Computed values

According to rev-vdW-DF2, the reaction Cu(P(CH3)3)(Cp)* → Cu(P(CH3)3)* + (Cp)* on Al/Cu-terminated θ-CuAl2(101) (remark: the saddle has no imaginary mode on a rigid slab) has a Cu-C distance in the transition state (breaking bond) of 2.54 Å, a net Bader charge on the adsorbate in the transition state of -0.72 e and a zero-point correction to the forward barrier of 0.00 eV.